DFT results

Crystal; Space group; Theory; Mean electron effective mass [m_e]
NaTlPuCl6; P-31c; r²SCAN+rVV10; 28.00
Cs6WP4; P63mc; r²SCAN+rVV10; 3.70
Er(SeO3)F; P21/c; DFT (r2SCAN); 1.60
Ba3H5Cl; Cmcm; DFT (r2SCAN); 1.30
InPuO4; Cmmm; DFT (r2SCAN); 9.90
CuZn2Ta2O8; C2/c; DFT (r2SCAN); 3.40
MnGeOTe; P21/m; DFT (r2SCAN); 0.63
C18H32Cl2N12O4Zn; P-1; r²SCAN+rVV10; 2.30
Ag14Mg2Te9; P-1; r²SCAN+rVV10; 0.06
Ba3SrNb2O9; P-3m1; DFT (r2SCAN); 1.00
NaLi4I5; I4/mmm; r²SCAN+rVV10; 0.47
Na6MgBr6Cl2; Fm-3m; r²SCAN+rVV10; 0.35